DFT results

ZnBaS$_{2}$ (space group P4$_{2}$/m) / hybrid DFT (HSE06) / volume 32.0 Å³/atom
Al$_{2}$Lu$_{6}$N (space group Fm-3m) / N12 / volume 22.4 Å³/atom
Pb$_{2}$Ca$_{2}$Te$_{3}$S (space group I4/mmm) / MS0 / volume 31.6 Å³/atom
Ga$_{2}$CuAgSe$_{4}$ (space group Amm2) / hybrid DFT (HSE06) / volume 23.6 Å³/atom
ScUCo3Ge (space group P63mc) / DFT (PBEsol) / volume 13.8 Å³/atom
TaNi2Ge3 (space group P4/mmm) / HSEsol / volume 13.5 Å³/atom
Ga$_{3}$PdAgRhY$_{3}$ (space group P-6) / DFT (r2SCAN) / volume 19.8 Å³/atom
GaIrSc (space group Pnma) / DFT (r2SCAN) / volume 16.9 Å³/atom
Al$_{5}$RuTaTi (space group P4/mmm) / TPSS / volume 15.3 Å³/atom
Zn$_{4}$Pd$_{5}$Pt$_{4}$ (space group I4/m) / DFT (PBEsol) / volume 14.2 Å³/atom
BiCoZr (space group F-43m) / r2SCAN+rVV10 / volume 19.5 Å³/atom
NbMo2C3 (space group P-62c) / DFT (r2SCAN) / volume 10.7 Å³/atom